crystal; space group; system; functional; remark; result
N substituting for O in amorphous HfO₂ sandwiched between Ru(0001) electrodes; -; interface 1, a-HfO₂ side, 4.9 Å from the electrode's surface plane, site bonded to 3 Hf, 10.5×10¹³ /cm²; LAK; "one site in one model; includes a wider rearrangement of the stack; far spins add noise; not checked against measurements"; E^f at E_F of the metal electrode, vs. N₂ and O₂ molecules 3.85 eV
lone Cu adatom on the Ge-alloyed Al(111) surface, with Ge in 25% of top-layer sites; -; -; RPBE; "the same calculation in r2SCAN+rVV10 missed its lab check on metal adatoms; the adatom is metastable, as it's lower once it enters or rearranges the surface; the added element's arrangement is assumed"; adsorption energy referenced to the isolated gas-phase atom (negative if bound) -2.460 eV
monoclinic HfO₂ with a fluorinated (001) face carrying bridging fluorine at an areal density of 7.6 nm⁻²; -; "F atom (in C5HF6O2; bonded to C; F-C 1.33 Å; one of 3 alike) of reacted hexafluoroacetylacetone (enol) (split into C5HF6O2 (on Hf) and H (on O)), adsorption density 0.95 nm⁻²"; r2SCAN ΔSCF on r2SCAN+rVV10 geometries; "its lab check passed, but had no case like this; one of several forms of this termination; the surface is metastable, as it has a lower form; other products may be lower"; binding energy E_b of the fluorine 1s level with respect to the vacuum level of the surface without adsorbates (calibrated to one measured line) 693.81 eV
reaction Al(C₂H₅)₃* → Al(C₂H₅)₂* + C₂H₅* on Al/Sc-terminated Al₃Sc(111) precovered with 6.9 Cl per nm²; -; cell cross-section 1.16 nm^2; r2SCAN+rVV10//rev-vdW-DF2; "the same calculation in rev-vdW-DF2 missed its lab check on clean surfaces' barriers; the layer rearranges into a higher form than its reference, and a lower one may exist; any barrier to entering the layer is left out"; E_a,app (from the gas-phase reactant) -0.59 eV
a-Al₂SiO₅; -; reaction Si-O + H2 → Si-H + H-O of one molecule with one Si-O bond, at one 1.57 Å bond chosen for a low-energy saddle point, where the Si under attack has 4 O neighbours and the leaving O has 1 Si and 1 Al, its other bond lying at 121° to this one; r2SCAN on r2SCAN+rVV10 geometries; "barely checked against measurements; a learned potential made the glass; other bonds change too; probably about 0.2 eV too low, to judge by coupled cluster on molecules; the search is unsure in glasses with a metal; the attacked bond doesn't fully break"; "TS energy (relative to the isolated molecule and bare glass) 1.79 eV; ΔE‡ relative to the molecule's lowest minimum beside the bond 1.57 eV"
gas-phase silyl group transfer between SiF₄ and SiHCl₃ producing SiCl₃SiF₃ and HF; -; -; PBE0-D3(BJ)//ωB97X-D3(BJ); not checked against measurements; Δ_rH(298 K) 149.8 kJ/mol
bare (0001)-oriented Ru; -; band of the symmetric W-F stretch of F bonded to W (one mode per cell) at the reacting site before the step WF4* → WF3* + F* (earlier: WF6 dissociates at its bond to F, then the fragment gives F to the face), supercell cross-section 1.0 nm²; DFT-PBEsol; -; average interatomic distance in the bonds that stretch 1.846 Å
tetragonal O₃SrTi; -; cadmium atom occupying a titanium lattice site (CdTi), charge -1, spin 1/2, about C1 symmetry, nucleus: Ti with 6 O at 1.87 to 2.05 Å, 2.02 Å from the atom with the most spin; hybrid DFT (HSE06); "this charge is never the stable one; some of the distortion may be the host's own"; "p-orbital spin population in the atom's PAW sphere -0.003 electrons; d-projected spin magnetization within the atom's PAW sphere -0.030 electrons"
added Rh atom in a-TiSi₂O₆; -; q = +1, E_F = E_g/2 above the VBM, average of the lowest-energy sites of all cells; DFT (r2SCAN); "not checked against measurements; a learned potential made the glass; the glass settled further in some cells"; "E_sol (ref. bulk Rh) 1.78 eV; solution energy relative to a free Rh atom -3.62 eV"
zinc-blende InP; F-43m, No. 216; germanium atom occupying a phosphorus lattice site (GeP), charge 0, spin 1/2, about C1 symmetry, nucleus: P with 4 In at 2.55 to 2.58 Å, 4.13 Å from the atom with the most spin; hybrid DFT (HSE06); sensitive to the k-mesh; "Voronoi atomic spin population ρ 0.041 electrons; s contribution to the site's PAW-sphere spin magnetisation 0.001 electrons; p-orbital spin population in the atom's PAW sphere 0.024 electrons"
V-doped InGaZnO₄ (R3m, 11.1% of In sites substituted, 1.4×10²¹ cm⁻³); -; Ga and Zn ordered into separate layers, periodic C_1h impurity centers in the neutral charge state, lattice vectors from r2SCAN before doping, SOC off; HSE06 on r2SCAN geometries; "not checked against measurements; another form is close in energy, and other methods may prefer it; the relaxation didn't fully converge"; "ΔE_V on doping (host-core aligned) 0.005 eV; unfolded spectral weight of the valence band maximum 98 %; V contribution to the valence band maximum 0.2 %; minority-minus-majority spin splitting of the valence band maximum (VBM) 0.003 eV; E_C(doped) − E_C(undoped) with the host cores aligned 0.106 eV; Bloch character retained by the conduction band edge 99 %"
complex of one oxygen vacancy and 2 hydrogen atoms near the a-ZrO₂/a-Al₂O₃ interface; -; 0.1 angstroms inside the Al₂O₃ (amorphous) from interface 1; DFT (r2SCAN); "one site in one model; the defect moves or rebonds away from this site; a lower structure may be missing; the passivant doesn't stay bonded at the defect; its depth differs with its charge; not checked against measurements"; "energy released on binding 2 free H atoms, for E_F = E_VBM of amorphous ZrO₂ 8.56 eV; E_b relative to 2 free H atoms (positive if bound), E_F at midgap of a-ZrO₂ 4.57 eV"
sphalerite-type AlN with Zn and Ge occupying 4.17% and 4.17% of the cation sublattice, respectively; -; zero stress, one Al₄₄Zn₂Ge₂N₄₈ special quasirandom structure (SQS); r2SCAN+rVV10; -; "Al effective coordination number 4.0; d_mean(Al), bond length 1.889 Å; Ge effective coordination number 4.0; d_mean(Ge), bond length 1.875 Å; Zn effective coordination number 4.0; d_mean(Zn), bond length 2.012 Å"
gas-phase dissociation Ge(OH)(Me-amd) → Ge(Me-amd) + OH; -; Me-amd: N,N'-dimethylacetamidinato; CCSD(T)//ωB97X-D3(BJ); not checked against measurements; bond dissociation energy (BDE) at 0 K 4.18 eV
aqueous conversion of [Ga(C7H6N2)(OH)(H2O)4]²⁺ (octahedral, singlet, ligand bound by 1 ring N, protonated at ring N) to [Ga(C7H6N2)(OH)(H2O)3]²⁺ (trigonal bipyramidal, singlet, ligand bound by 1 ring N, protonated at ring N); -; "balanced by liquid water; ligand, in any protonation state: benzimidazole"; r2SCAN-D4/SMD//B3LYP-D4 with no outer waters; not checked against measurements; standard free energy change ΔG° at 25 °C 13.4 kJ/mol
the reactant complex of the gas-phase protolysis Ta(CH3)3Cl2 + CH3CH2OH → Ta(CH3CH2O)(CH3)2Cl2 + CH4; -; singlet; PW6B95-D3(BJ)//ωB97X-D3(BJ); not checked against measurements; enthalpy relative to the separated reactants at 298 K -31.3 kJ/mol
amorphous mixed oxide of indium, gallium and zinc in the atomic proportions 5:1:3; -; O atom (bonded to 4 In at 2.18 to 2.30 Å), quenched, defect-free, sample ID 5; HSE06 on r2SCAN geometries; "such values missed their lab check; a learned potential made the glass"; ¹⁷O quadrupole coupling constant (C_Q) 1.37 MHz
Sb2Te3; -; recoiling Te atom, tetradymite structure, bonded to 3 Sb, 140-atom cell at 0 K, at r2SCAN+rVV10's lattice, kicked about 3° off [0001], 53° from pointing at a bonded neighbour, on a line that passes 2.3 Å from the Te atom 3.8 Å ahead; r2SCAN molecular dynamics; not checked against measurements; threshold displacement energy for any permanent damage 11.4 eV
Mo(110) slab with a p(2×1) array of O adatoms in threefold-coordinated hollows (½ monolayer); -; "C atom (in C13H17HfO; bonded to 3 C and Hf; one of 2 alike) of reacted Hf(MeCp)2Me(OMe) (split into C13H17HfO (on Mo and O) and CH3 (on Mo)), adsorption density 0.55 nm⁻²"; PBEsol ΔSCF on r2SCAN+rVV10 geometries; "not checked against measurements; other products may be lower"; core-level C 1s binding-energy shift (relative to C bonded to 3 C and Hf in gaseous Hf(MeCp)2Me(OMe), after adding the adsorbate-free surface's work function) 0.03 eV
β-PbF2(111); -; reaction PbCl2* → Pb vacancy + PbCl2(g) at a top Pb atom (originally bonded to 7 F), 1.35 nm² cell; r2SCAN+rVV10; "not checked against measurements; may include a rearrangement of the surface; the vacancy's form may be peculiar to r2SCAN+rVV10"; energy change on desorption of the etch product 2.75 eV
amorphous mixed oxide of indium, gallium and zinc in the atomic proportions 1:4:1; -; O atom (bonded to 3 Ga at 1.84 to 1.87 Å), quenched, defect-free, sample ID 3; DFT (r2SCAN); "such values missed their lab check; a learned potential made the glass"; "¹⁷O quadrupole coupling constant (C_Q) 6.07 MHz; EFG asymmetry parameter η 0.13"
reaction Ni(CH2CHCH2)(Cp)* → Ni(CH2CHCH)(Cp)* + H* on Ni-terminated δ-Ni2Si(100) (axes b < a < c) precovered with 22.9 Ni per nm²; -; cell cross-section 1.05 nm^2; harmonic transition-state theory on RPBE//rev-vdW-DF2; "the barrier may be too high, as the path starts above the reactants' lowest state; the program warned about an electronic state; may be too fast, as any rise to the separated fragments isn't counted"; log₁₀ of the surface reaction probability per collision from the gas phase at 300 °C 0.0
(Sc, P) co-doped monoclinic Hf₀.₅Zr₀.₅O₂ (P21/c) with 9.38% Sc and 9.38% P on the cation sites; -; zero stress, one Hf₁₃Zr₁₃Sc₃P₃O₆₄ special quasirandom structure (SQS); r2SCAN+rVV10; -; "P effective coordination number 4.0; d_mean(P), bond length 1.553 Å; O effective coordination number 2.8; d_mean(O), bond length 2.006 Å"
abstraction reaction VCl₄ + CH₃ → VCl₃ + CH₃Cl in the gas phase; -; -; ωB97M-V//ωB97X-D3(BJ); this method missed its lab check on transition metals' reaction enthalpies; "Δ_rH(298 K) -86.7 kJ/mol; Gibbs free energy of the products relative to the reactants at 100 °C and 1 bar -93.7 kJ/mol; Gibbs free energy of the products relative to the reactants at 200 °C and 1 bar -95.0 kJ/mol; Gibbs free energy of the products relative to the reactants at 300 °C and 1 bar -95.9 kJ/mol; Gibbs free energy of the products relative to the reactants at 400 °C and 1 bar -96.7 kJ/mol"
a-Al₃O₃N; -; one triplet O2 molecule; r2SCAN+rVV10; "not checked against measurements; a learned potential made the glass; the search can miss sites where the gas takes an electron or reacts; for the intact gas, which may also react with the glass; may be too low, as a cell with no path isn't counted; in some cells the gas reacts beyond the saddle, or the gas is partly an ion, which semilocal DFT favours, or some of the gas's spin passes to the glass, or another electronic state may be lower, or the barrier is only a lower bound for its path, or a lower path may be missing"; "median E_a for diffusion (highest transition state on the easiest route through the glass vs. the most stable site, n = 4 cells) 3.30 eV; median ZPE-corrected diffusion barrier over 4 cells, from the most stable site to the highest point of the easiest path through the amorphous network 3.29 eV"
amorphous indium zinc oxide with an atomic In:Zn ratio of 1:5; -; "Zn atom (bonded to 5 O; to 4 O without the defect; 3.71 Å from the defect) at an O vacancy (charge 0; the missing O was bonded to 1 In and 3 Zn; nearest metals In at 2.1 Å, Zn at 2.2 Å, Zn at 2.5 Å, Zn at 2.7 Å and Zn at 3.1 Å)"; DFT (r2SCAN); "such values missed their lab check; a learned potential made the glass; it may ionize in a larger cell"; "⁶⁷Zn quadrupole coupling C_Q (eQV_zz/h) -24.3 MHz; EFG asymmetry parameter η 0.06"
polar o-HfO₂ co-doped on the cation sublattice with Ba (3.12%) and Mo (3.12%); -; zero external stress, one Hf₃₀BaMoO₆₄ SQS supercell, one domain, index 1 for the long axis and 3 for the polar axis, pointing along P relative to fluorite; DFT (LDA); not checked against measurements; "elastic stiffness C11 374 GPa; elastic stiffness C22 390 GPa; elastic stiffness C33 359 GPa; elastic stiffness C23 139 GPa; elastic stiffness C13 117 GPa; elastic stiffness C12 155 GPa"
the aqueous cleavage of the Si-N bond of Si(NHSiH3)(NH2)2-NHSiH3 (a cluster model of silicon nitride) by OH⁻ with N(CH3)4⁺; -; 3 further explicit waters, etchant at 1 mol/L, its parts already together, associative path; r2SCAN-D4/SMD//B3LYP-D4; this method missed its lab check; "Gibbs free energy of the reactant complex relative to the separated reactants at 25 °C 20.5 kJ/mol; ΔG of TS1 for Si-O bond formation at 25 °C with respect to the separate reactants 49.5 kJ/mol; Gibbs free energy at 25 °C of adduct intermediate Int1 referenced to the infinitely separated reactants 24.5 kJ/mol; ΔG of TS2 vs. separated reactants (H transfer, 25 °C) 46.2 kJ/mol; second-intermediate free energy referenced to the free reactants (adduct, 25 °C) 49.0 kJ/mol; Int3 adduct free energy vs. free reactants (25 °C) 45.5 kJ/mol"
amorphous indium zinc oxide with an atomic In:Zn ratio of 1:2; -; "O atom (neighbours Zn at 2.03 Å (which has 4 O), In at 2.09 Å (4 O), In at 2.11 Å (5 O); 2.53 Å from the defect) at an O vacancy holding one H (charge +1; as H on metal; the missing O was bonded to 2 In and 1 Zn; nearest metals Zn at 1.8 Å, In at 2.0 Å, In at 2.3 Å, In at 3.2 Å and Zn at 3.5 Å)"; DFT (r2SCAN); "not checked against measurements; a learned potential made the glass; without the cell's charged background, about 0.2 eV higher per unit of positive charge; with the core hole its sign may differ"; "O 1s binding energy shift without final-state effects, relative to the O average in the defect-free film 0.43 eV; O 1s binding energy shift without final-state effects, relative to the same atom in the absence of the defect 0.58 eV"
the gas-phase silylation Ti(CH3)2Cp2 + Si2H6 → Ti(SiH3)(CH3)Cp2 + SiH3CH3; -; -; ωB97X-D3(BJ); -; "length of the reacting Ti–C bond in the first reactant 2.14 Å; first-reactant Mayer bond order for the Ti–C bond that undergoes reaction 1.11; first reactant's Hirshfeld charge on titanium 0.34 e; bond length r(Si–Si) for the reacting bond of reactant 2 2.33 Å; MBO of the reacting Si–Si bond in reactant 2 0.95; Hirshfeld charge q(Si) at the reaction centre of the second reactant 0.2 e"
Al₃Ru₂; I4/mmm, No. 139; vacancy-mediated migration of nickel, at a Ru lattice site with a paired Ru vacancy, rich limits bounded by the pure elements or by spontaneously forming vacancies, no competing compounds included; PBEsol on r2SCAN geometries; "the same calculation in r2SCAN missed its lab check; an upper bound; diffusion in real samples may be far faster"; "E_a for diffusion, equilibrium c_v, Ru-rich 5.48 eV; E_a for diffusion, equilibrium c_v, Al-rich 3.80 eV"
β-Si₃N₄(10-10) slab terminated by 4.5 NH₂ and 4.5 NH per square nanometer of surface; -; "surface N atom (bonded to 2 H, and to O of the adsorbate; donating an H bond to N; 0.3 Å above the adsorbate-free surface's top heavy atom) beside reacted O2 (split into O (on Si) and H2NO (with NH2 from the slab, with no bond to the surface)), adsorption density 0.76 nm⁻²"; r2SCAN ΔSCF on r2SCAN+rVV10 geometries; "its lab check passed, but had no case like this; other products may be lower"; ΔBE_initial(N 1s) vs. substrate peak 4.43 eV